Computed values

## polar o-phase of HfO2 (Pca2_1) with Si substituting 3.12% of the cations and 1.56% of the O sites left vacant without charge compensation, cell and ions relaxed to zero stress, single Hf31SiO63 SQS cell
r2SCAN results
remark: not checked against measurements
calculated band gap (counting any defect levels): 1.75 eV

## wurtzite-type ZnO with magnesium substituted on 33.3% of the cation sites, (0001) film, in-plane biaxial strain -2%, a single quasi-random Zn32Mg16O48 configuration
HSE06 on r2SCAN+rVV10 geometries results
remark: this method missed its lab check
calculated band gap (counting any defect levels): 3.32 eV

## Al-substituted Pbca ZrO2 (antipolar orthorhombic), Al/(all cations) = 6.25%, compensating O vacancy site fraction = 1.56%, in-plane lattice fixed to the polar phase's (001) plane at 0% biaxial strain, most stable orientation of this phase, one Zr30Al2O63 special quasirandom structure
r2SCAN+rVV10 results
remark: not checked against measurements
calculated band gap (counting any defect levels): 4.13 eV

## antipolar Pbca phase of HfO2, pinned to the (001) surface mesh of the polar phase at -2% biaxial strain, own lowest-energy film orientation
r2SCAN results
remark: not checked against measurements
calculated band gap: 4.85 eV